Computed values

PBEsol on rescaled r2SCAN geometries gives interstitial Cl in W (space group Pm-3n) (under 1 bar of Cl2, if no compound forms) (remark: not checked against measurements) a log10 of the solubility in Cl atoms per host atom (100 °C) of -82.6, a log10 of the solubility in Cl atoms per host atom (400 °C) of -48.1 and a log10 of the solubility in Cl atoms per host atom (800 °C) of -32.1.
r2SCAN meta-GGA gives Cl<sub>i</sub> in HfC (space group Fm-3m, No. 225) (Cl on the C site with the host atom pushed off it, p(Cl<sub>2</sub>) = 1 bar, assuming no compound formation) (remark: not checked against measurements) a log10 of the solubility in Cl atoms per host atom (100 °C) of -60.8, a log10 of the solubility in Cl atoms per host atom (400 °C) of -35.3 and a log10 of the solubility in Cl atoms per host atom (800 °C) of -23.5.
r2SCAN+rVV10 on rescaled r2SCAN geometries gives Cl<sub>i</sub> in Ti<sub>2</sub>AlC (space group P6<sub>3</sub>/mmc, No. 194) (P_HCl = P_H<sub>2</sub> = 1 bar, solid solution only, compounds not considered) (remark: not checked against measurements) a log10 of the solubility in Cl atoms per host atom (100 °C) of -26.1, a log10 of the solubility in Cl atoms per host atom (400 °C) of -17.0 and a log10 of the solubility in Cl atoms per host atom (800 °C) of -12.7.
RPBE on rescaled r2SCAN geometries predicts that Cl<sub>i</sub> in Hf (space group P6<sub>3</sub>/mmc, No. 194) (Cl<sub>2</sub> partial pressure of 1 bar, provided no compound precipitates) (remark: not checked against measurements) has a log10 of the solubility in Cl atoms per host atom (100 °C) of -4.7, a log10 of the solubility in Cl atoms per host atom (400 °C) of -4.8 and a log10 of the solubility in Cl atoms per host atom (800 °C) of -4.8.